Al at the coincidence interface of Mo(110) with N-terminated TiN(111), one solute atom per 0.98 nm², matched at 14:13 surface cells, rotated by 0.8°, TiN strained by 0.2% and -2.7% by r2SCAN (remark: this method missed its lab check; an idealized interface, with no sites tried inside the TiN; the fracture surfaces are metastable) -> Rice-Wang change in cleavage work per impurity atom (negative when embrittling), impurity left on the Mo side of the cleaved interface -0.94 eV, ΔW_sep (solute on the Mo fracture surface) -0.15 J m-2
H at the Σ11 (113)[1-10] symmetric tilt grain boundary in fcc Rh, one solute atom per 0.84 nm² by RPBE (remark: only its sign in r2SCAN was checked against measurements) -> Rice-Wang change in work of separation per solute atom, solute left in its as-cleaved position (negative if embrittling) -0.64 eV
Cu impurity at the Sigma 3 (112) symmetric tilt boundary about [1-10] in bcc Mo, one segregated atom for every 0.73 nm² of boundary by r2SCAN (remark: only its sign was checked against measurements) -> Rice-Wang change in work of separation per solute atom, solute left in its as-cleaved position (negative if embrittling) -0.76 eV, ΔW_sep per unit area, no solute redistribution after cleavage -0.17 J m-2
O at the (10-11)[1-210] symmetric tilt grain boundary in hcp Ru, one solute atom per 0.66 nm² by r2SCAN (remark: only its sign was checked against measurements) -> free-surface minus interface segregation energy per solute atom (Rice-Wang, negative = embrittling), with the most stable site on either fracture surface -3.39 eV, change in work of separation per area, solute in the most favourable surface site on either side of the fracture -0.83 J m-2
Mn substituting for Al at the Σ5 (310)[001] symmetric tilt grain boundary in θ-CuAl2, one solute atom per 0.91 nm² by r2SCAN (remark: not checked against measurements) -> free-surface minus interface segregation energy per solute atom (Rice-Wang, negative = embrittling), with the most stable site on either fracture surface 0.23 eV, change in work of separation per area, solute in the most favourable surface site on either side of the fracture 0.04 J m-2, ΔE_seg,surf vs substitutional site in bulk CuAl2, most stable site on either fracture surface, negative if bound -0.17 eV
Sb-for-Si substitution at the (112)[1-10] symmetric tilt grain boundary in WSi2 with the C11b structure, one segregated atom for every 0.82 nm² of boundary by r2SCAN (remark: not checked against measurements) -> free-surface minus interface segregation energy per solute atom (Rice-Wang, negative = embrittling), with the most stable site on either fracture surface -2.13 eV, change in work of separation per area, solute in the most favourable surface site on either side of the fracture -0.42 J m-2, ΔE_seg,surf vs substitutional site in bulk WSi2, most stable site on either fracture surface, negative if bound -3.19 eV
rhenium at the coincidence-lattice interface of molybdenum (110) with the tantalum-terminated (0001) face of WC-type TaN, A = 1.05 nm² per solute, coincidence lattice of 15:14 surface meshes, azimuthal rotation 0.4°, TaN strained by 1.4% and -0.7% by r2SCAN (remark: this method missed its lab check; an idealized interface, with no sites tried inside the TaN; the host has moments that may be an artifact) -> Δ(2γ_int) per solute atom in the Rice-Wang model, solute on the TaN fracture surface (negative = embrittling) 0.95 eV, ΔW_sep/A, solute on the TaN fracture surface 0.14 J m-2
chlorine at the Σ3 (112)[1-10] symmetric tilt grain boundary in fcc copper, one segregated atom for every 0.63 nm² of boundary by r2SCAN (remark: only its sign was checked against measurements) -> Rice-Wang change in work of separation per solute atom, solute left in its as-cleaved position (negative if embrittling) -2.88 eV, ΔW_sep per unit area, no solute redistribution after cleavage -0.74 J m-2